Simulation summary

Compound; Symmetry; Theory; Theoretical electronic band gap [eV]
rhombohedral YSiO; No. 166; PBE0-1/3; 2.3
SrAu3Ga2; P6/mmm; HSE06; 0.0